{"compound": "GeSiO4", "space_group": "P-3m1", "method": "SCAN", "mean electron mass [electron masses]": 0.50}
{"compound": "Li4ZrTiSi2O10", "space_group": "P4mm", "method": "DFT (PBEsol)", "mean electron mass [electron masses]": 1.87}